- Mg$_{2}$ZnAs$_{2}$ (P3m1): LDA (remark: doubtful: it includes the strain energy of another functional's geometry) formation energy from the elements -0.47 eV/atom
- VNiSi (P6$_{3}$/mmc): RPA@r2SCAN formation energy from the elements -0.45 eV/atom
- Co$_{2}$AgSn (P4/mmm): RPA@PBEsol (remark: doubtful: it includes the strain energy of another functional's geometry) formation energy from the elements 0.24 eV/atom
- vanadium carbide (VC) (P6$_{3}$/mmc): PET-OMat-S (machine-learned potential) formation energy from the elements -0.27 eV/atom [measured: VC (Fm-3m): formation enthalpy = -102.6 kJ/mol (298 K)]
- Cd$_{2}$HgSe$_{2}$Te (Imm2): MS2 (remark: doubtful: it includes the strain energy of another functional's geometry) formation energy from the elements -0.40 eV/atom
- YGe3 (Cmcm): N12 formation energy from the elements -0.52 eV/atom
- Cu$_{4}$TiGeSe$_{3}$S$_{3}$ (Cm), (2,2) superlattice: optPBE-vdW (remark: doubtful: it includes the strain energy of another functional's geometry) formation energy from the elements -0.51 eV/atom
- LaAuIn$_{3}$ (I4mm): LDA (remark: doubtful: it includes the strain energy of another functional's geometry) formation energy from the elements -0.53 eV/atom